DFT results

[BEEF-vdW] cubic AlLa3O (space group Pm-3m): density of states N(E) averaged over approximately EF ± 0.4 eV = 0.812 states/eV per atom
[r²SCAN0] cubic pyrochlore Ca2Nb2O7, point defect K(Ca), 1 out of 8: theoretical largest energy gap near the Fermi level = 1.944 eV, theoretical energy separation between the highest filled and lowest empty states = 1.098 eV, net spin magnetization integrated over the cell = 1 μ_B, highest spin magnetic moment among all atomic sites = 0.485 μ_B; vs experiment: undoped Ca2Nb2O7 (phase not stated): band gap = 4.3 eV (powder)